Computed values

At the r2SCAN+rVV10 level, BaCaSb (space group P4/nmm) shows a logarithmic volume derivative of the magnetic moment of 0.27 and a bulk modulus of 30.8 GPa.

At the r2SCAN+rVV10 level, Ba₂S₄SrY (space group P2/m) shows a R(450 nm) of 12 %, a R(550 nm) of 7 %, a R(633 nm) of 4 % and a R(650 nm) of 3 %.

According to r2SCAN+rVV10, C₁₆H₈F₄N₂S₂ (space group P2₁/c) has an effective mass of holes at 4° to the a-axis of 3.8 m_e, a hole mass along the b-axis of 3.9 m_e and a hole effective mass at 4° from the normal to the ab plane of 24 m_e.

According to r²SCAN, NpB₁₂ (neptunium dodecaboride) (space group Fm3̄m) has a Re(ε) at 633 nm of 10 and an optical dielectric constant (imaginary part, 633 nm) of 17.

According to r2SCAN+rVV10, CaIn₄Se₈Sn (space group R3m) has a mean Bader effective charge Q_B of Ca of 1.48 e, a mean Bader effective charge Q_B of In of 1.21 e, a mean Bader effective charge Q_B of Sn of 1.02 e and a mean Bader effective charge Q_B of Se of -0.92 e.

At the r2SCAN+rVV10 level, LaMgSb2 (space group P4/nmm) shows a λ at the reflectance dip of 600 nm and a minimum reflectance of the dip of 32 %.

At the r2SCAN+U+rVV10 level, TlFe2PdBr8 (space group Cm) shows a formation energy per atom of -0.62 eV/atom.

According to r²SCAN, AgIrS2 (space group P63/mmc) has a distance to the convex hull of 0.0 meV per atom, a cohesive energy of 4.37 eV/atom, a mass density of 7.71 g cm⁻³ and a formation enthalpy with spin-orbit coupling of -0.395 eV/atom.

According to r²SCAN, Ba₄Ir₃O₁₂Pa (space group R3̄m) has an energy spacing of the two uppermost valence bands of 0.16 eV.

At the r2SCAN+rVV10 level, Br₂Cs₂F₄Os (space group Fmmm) shows a closest Os–F contact distance of 1.91 Å, a closest Os–Br contact distance of 2.49 Å and a closest Cs–F contact distance of 3.27 Å.

At the r²SCAN level, Cu₂LaZn₁₀ (space group Fmmm) shows an EFG tensor eigenvalue V_zz for La of 7.12 ×10²¹ V/m², an asymmetry parameter of the electric field gradient at La of 0.63, an abs(C_Q) for La of 35.5 MHz, a highest nuclear quadrupole resonance frequency of lanthanum of 7.28 MHz, an EFG tensor eigenvalue V_zz for Cu of -1.51 ×10²¹ V/m² and an asymmetry parameter of the electric field gradient at Cu of 0.49.

At the r²SCAN level, C-type thulium disilicate shows a C44 of 89.0 GPa, a C55 of 93.6 GPa, a C66 of 60.3 GPa, a C15 of -21.9 GPa, a C25 of 42.7 GPa and a C35 of 15.1 GPa.

According to r2SCAN+rVV10, Se₅Y₆ (space group C2/m) has an imaginary part of the interband dielectric function at 0.5 eV of 64, an imaginary part of the interband dielectric function at 0.75 eV of 49, an imaginary part of the interband dielectric function at 1 eV of 41, an imaginary part of the interband dielectric function at 1.25 eV of 25, an imaginary part of the interband dielectric function at 1.5 eV of 17 and an imaginary part of the interband dielectric function at 2 eV of 7.1.

At the r²SCAN level, AlGa₂SrZn (space group I4̄m2) shows a mean interband ε″ (800–2500 nm) of 19.

According to r²SCAN, FeV₈ (space group I4/mmm) has an imaginary part of the interband dielectric function at 3 eV of 23 and an imaginary part of the interband dielectric function at 5 eV of 8.6.

At the r²SCAN level, Ba2CuGaS4 (space group P21/m) shows a Ga 4p electron count per atom (filled states) of 1.8, a S 3p electron count per atom (filled states) of 5.1 and a band center ε_3p − E_VBM of occupied S states of -2.56 eV.

At the r2SCAN with spin–orbit coupling level, B₄CaS₇ (space group Pmn2₁) shows a VB spin splitting of 0.00 meV and a conduction-electron spin splitting of 0.00 meV.

At the r2SCAN+rVV10 level, Ca₂I₆Sn (space group P3̄1m) shows an EFG tensor eigenvalue V_zz for I of 12.4 ×10²¹ V/m², an asymmetry parameter of the electric field gradient at I of 0.20, an abs(C_Q) for I of 206 MHz and a highest nuclear quadrupole resonance frequency of iodine of 61.2 MHz.

At the r2SCAN+rVV10 level, Ba₂InPd₃Sb₄ (space group P4̄m2) shows an abs(C_Q) for In of 96.3 MHz and a highest nuclear quadrupole resonance frequency of indium of 16.1 MHz.

At the r2SCAN+rVV10 level, Br₆Fr₂Ru (space group Fm3̄m) shows an effective density of states for holes at room temperature of 9.8e+20 cm^-3, a separation of the two highest valence bands in the VBM spin channel of 0.56 eV and an energy offset to the valence-band maximum of the other spin channel of 0.52 eV.

At the r2SCAN+U+rVV10 level, LiTl2CrCl6 (space group P-3m1) shows a mean Bader effective charge Q_B of Li of 0.90 e, a mean Bader effective charge Q_B of Tl of 0.80 e, a mean Bader effective charge Q_B of Cr of 1.64 e and a mean Bader effective charge Q_B of Cl of -0.69 e.

At the r²SCAN level, K2MoAs2O9 (space group P21/c) shows an electron DOS effective mass of 7.7 m_e, a CB effective density of states at room temperature of 5.4e+20 cm^-3, a gap to the next-higher conduction band of 0.00 eV, a m_h* of 11 m_e, a hole DOS mass m_dh of 17 m_e and an effective density of states for holes at room temperature of 1.8e+21 cm^-3.

According to r2SCAN+rVV10, As₂CsPRb (space group Fmmm) has an abs(C_Q) for Rb of 11.4 MHz, a highest nuclear quadrupole resonance frequency of rubidium of 5.72 MHz, an EFG tensor eigenvalue V_zz for As of -19.7 ×10²¹ V/m², an asymmetry parameter of the electric field gradient at As of 0.63, an abs(C_Q) for As of 148 MHz and a highest nuclear quadrupole resonance frequency of arsenic of 78.8 MHz.

At the r²SCAN level, YAu5Al2 (space group Immm) shows an Y 4d PDOS at E_F (states/eV/Y atom) of 0.57, an Au 5d PDOS at E_F (states/eV/Au atom) of 0.083 and an Al 3p PDOS at E_F (states/eV/Al atom) of 0.38.